Computed values

cubic tungsten (Im-3m, no. 229), Rh dissolved by r²SCAN (remark: this method missed its lab check on differences between solutes) -> equilibrium activation energy of diffusion by vacancies, from its most stable site 4.82 eV